compound & space group & theory & remark & formation energy referenced to the P2/m phases of Fe3Pt2Ni5 and Fe3Co2Ni5 [meV/atom] \\
\hline
monoclinic Ni5PtCoFe3 & Pm & r²SCAN & doubtful: it includes the strain energy of another functional's geometry & 6.536 \\